Calculated properties

At the r2SCAN meta-GGA level, an O atom (bonded to 3 In and 1 Zn; 2.91 Å from the defect) at an O vacancy with one H 3.2 Å away (charge -1; as H on metal; the missing O was bonded to 3 In and 1 Ga; the metals nearest to the vacant site are Zn at 1.4 Å, In at 1.8 Å, In at 2.3 Å, Ga at 3.0 Å and Ga at 3.5 Å) in low-density amorphous InGaZnO4 (5.53 g/cm³) (remark: such values missed their lab check; a learned potential made the glass; metals trap two of the electrons, and in HSE06 such forms are almost never as stable as charge +1; includes a lasting rearrangement of the glass) shows a ¹⁷O QCC (C_Q) of 3.55 MHz and a quadrupole asymmetry parameter η of 0.24.
At the TASK on r2SCAN geometries level, InAlP2 (P-4m2) with Si on 3.12% of the In sites (3.4×10²⁰ cm⁻³) (ordered alloy, periodic array of neutral dopants, at the undoped r2SCAN lattice, no spin-orbit coupling) (remark: the same calculation in HSE06 missed its lab check) shows an optical effective mass along the c axis (undoped host, rigid bands, same electron concentration) of 0.390 m_0 and an optical effective mass normal to c of the undoped host at the same electron density in the rigid-band approximation of 0.590 m_0.
According to r2SCAN meta-GGA, a Re dopant on a Si site (Re_Si) in tantalum silicide TaSi2 [#180] (chemical-potential range limited by precipitation of the pure elements or by vacancies forming spontaneously, without other compounds as competing phases) (remark: not checked against measurements) has a defect formation energy of dissolved Re, Ta-rich chemical potentials, bulk Re reference of 1.66 eV and a defect formation energy of dissolved Re, Si-rich chemical potentials, bulk Re reference of 2.35 eV.
At the ωB97M-V//ωB97X-D3(BJ) level, gas-phase abstraction from Al(CH3)2Cl by NH2 to form Al(CH2)(CH3)Cl and NH3 shows an enthalpy change from reactants to products at 298 K of -33.2 kJ/mol, a ΔrG(100 °C, 1 bar) of -32.5 kJ/mol, a ΔrG(200 °C, 1 bar) of -32.8 kJ/mol, a ΔrG(300 °C, 1 bar) of -33.1 kJ/mol and a ΔrG(400 °C, 1 bar) of -33.5 kJ/mol.
At the DD-PBE0 on HSE06 geometries level, a vacancy–S defect pair (V_N–S_N) in aluminum nitride AlN (charge -1, spin 1/2, about C1 symmetry, nucleus: N with 4 Al at 1.86 to 1.97 Å, 4.7 Å from the atom with the most spin) shows a ¹⁴N isotropic hyperfine coupling constant of 22.2 MHz, an axial part b of the ¹⁴N hyperfine interaction (A∥ = a_iso + 2b) of 1.72 MHz, a ¹⁴N quadrupole coupling constant e²qQ/h of -0.43 MHz and an atomic spin population (Voronoi partitioning) of 0.041 electrons.
At the RPBE//rev-vdW-DF2 level, the reaction N2H4* → NH2NH* + H* on Mo(321) precovered with 12.6 NH per nm² (1.11 nm² cell) shows an intrinsic activation energy of the surface step, from the adsorbed reactant of 0.64 eV, a reverse reaction barrier with respect to separately adsorbed products of 1.79 eV and a transition-state destabilization relative to the clean surface, both energies referenced to the gas (positive = less stable) of 0.71 eV.
According to rev-vdW-DF2, a lone iridium adatom on otherwise adsorbate-free β-Mo2N(001) has a nearest-neighbor N distance at the saddle point of the minimum-barrier hop of 1.96 Å, a height h at the TS of the most favorable hop, above the top atom of the clean surface of 1.44 Å, a Bader charge at the saddle point of the lowest-barrier hop of -0.40 e and a Hirshfeld spin moment (absolute value) of the diffusing adatom at the top of the lowest hopping barrier of 0.00 Bohr magnetons.
According to HSE06-D3(BJ)//r2SCAN+rVV10, the reaction O-Ti(NEtMe)3* + H2O → O-Ti(NEtMe)2(OH)* + HNEtMe (co-reactant's ligand exchange; following O-H* + Ti(NEtMe)4 → O-Ti(NEtMe)3* + HNEtMe; the grafted Ti is bonded to one O of the surface) on hydroxylated anatase TiO2(001), with 4.7 terminal OH per nm² (1.28 nm² cell) (remark: not checked against measurements; the starting surface has a lower form) has an adsorption energy before reaction (negative if bound) of -0.27 eV, a reaction energy after desorption of the gaseous product, relative to the separated reactants of -0.49 eV, a ΔE_rxn from the separated reactants to the adsorbed products, prior to desorption of -0.78 eV and a ΔE_des of the gaseous product of 0.29 eV.
According to ωB97M-V//ωB97X-D3(BJ) (ωB97X-V for some structures), the gas-phase oxidative-addition pathway from Ru(C6H6) + GeH4 to RuH(C6H6)(GeH3) (remark: this method missed its lab check on transition metals' reaction enthalpies) has an enthalpy change from reactants to products at 298 K of -170.6 kJ/mol, a ΔrG(100 °C, 1 bar) of -119.9 kJ/mol, a ΔrG(200 °C, 1 bar) of -105.7 kJ/mol, a ΔrG(300 °C, 1 bar) of -91.5 kJ/mol and a ΔrG(400 °C, 1 bar) of -77.5 kJ/mol.
At the r2SCAN meta-GGA level, an unsupported Ø 0.75 nm nanowire with [100] axial orientation, made of Os-Al compound Os2Al3 [#139] (10 atoms/cell, cell formula Al6Os4) (remark: this method missed its lab check on elements' work functions; magnetic here, unlike the bulk, perhaps spuriously) shows an electron work function of 4.32 eV.
At the HSE06-D3(BJ)//r2SCAN+rVV10 with a ωB97M-V cluster correction level, the etch step (*O)SiF3 + HCl(g) + H2O(g) → *OH + H2O(g) + SiClF3(g) (HCl breaking the last Si-O back bond, with H2O as the proton's relay; once the site has reacted with 2 HF) on α-cristobalite SiO2(101) surface with 4.9 single silanols/nm² (A_cell = 1.63 nm²) (remark: r2SCAN+rVV10 missed its lab check on barriers; a higher saddle may lie on the way; a proton is already shared or passed in the adsorbed state; the saddle covers only a later part of the step; the saddle may be that of another motion) shows an Ea (from the adsorbed state) of 1.08 eV and a maximum energy increase from any state to any later state along the reaction path, counting desorption of 1.62 eV.
At the DD-PBE0 on HSE06 geometries level, a defect pair of interstitial H and a vanadium dopant on a Si site in 4H-SiC [#186] (4H polytype, charge 0, spin 1, on the quasi-cubic site of Si, about Cs symmetry, nucleus: C with 3 Si at 1.84 Å and 1 V at 1.97 Å, 1.97 Å from the atom with the most spin, mean of 2 alike) shows a ¹³C Fermi contact term a of -10.2 MHz, a ¹³C anisotropic hyperfine parameter b (A∥ = a + 2b) of 1.52 MHz and an atomic spin population (Voronoi partitioning) of 0.001 electrons.
According to HSE06 on r2SCAN geometries, an O atom (bonded to 2 In and 1 Ga; 2.48 Å from the defect) at an O vacancy holding one H (charge -1; as H on metal; the missing O was bonded to 3 In and 1 Ga; nearest metals In at 1.6 Å, Ga at 1.7 Å, In at 2.4 Å, In at 2.4 Å and Ga at 3.6 Å) in amorphous In-Ga oxide (In:Ga = 1:1) (remark: such values missed their lab check; a learned potential made the glass; metals trap two of the electrons, and in HSE06 such forms are almost never as stable as charge +1) has a ¹⁷O QCC (C_Q) of 5.84 MHz.
According to r2SCAN ΔSCF on r2SCAN+rVV10 geometries, a surface Hf atom (bonded to 4 O and 2 F, and to N of the adsorbate; 1.1 Å below the adsorbate-free surface's top heavy atom) beside intact adsorbed N2 on fluorinated monoclinic HfO2(001) with 7.6 × 10¹⁴ bridging F atoms/cm² (adsorbate coverage of 0.95 per nm²) (remark: its lab check passed, but had no case like this; one of several forms of this termination; the surface is metastable, as it has a lower form; less sure for a transition metal in a compound) has a Hf 4f7/2 binding energy shift relative to the substrate peak of 0.22 eV, a ΔBE_initial(Hf 4f7/2) vs. substrate peak of -0.11 eV and a core-hole screening contribution to the Hf 4f7/2 BE shift relative to the substrate signal of 0.33 eV.
At the PBEsol on HSE06 geometries level, an In–Cu defect pair (In_Zn–Cu_Zn) in zinc oxide ZnO (charge +1, spin 1/2, about C1 symmetry, nucleus: O with 1 Cu at 1.93 Å and 3 Zn at 1.98 to 1.99 Å, 1.93 Å from the atom with the most spin) shows a ¹⁷O isotropic hyperfine coupling constant of -32.5 MHz, a ¹⁷O dipolar hyperfine coupling T (A∥ = a_iso + 2T) of -19.6 MHz, an oxygen-17 quadrupole coupling constant (QCC) of -2.28 MHz and an atomic spin population (Voronoi partitioning) of 0.120 electrons.
According to HSE06 hybrid DFT, Mn on Zr's site in monoclinic ZrO2 [P21/c] (charge +2, spin 1/2, about C1 symmetry, nucleus: O with 1 Mn at 2.00 Å and 3 Zr at 2.21 to 2.64 Å, 2.0 Å from the atom with the most spin) (remark: the ground state is unsure; may be spin-contaminated) has a ¹⁷O isotropic hyperfine coupling constant of 15.3 MHz, a ¹⁷O dipolar hyperfine coupling T (A∥ = a_iso + 2T) of -11.0 MHz, an oxygen-17 quadrupole coupling constant (QCC) of -3.25 MHz, a η of 0.63, an atomic spin population (Voronoi partitioning) of -0.075 electrons and a PAW-sphere s spin population of the atom of -0.003 electrons.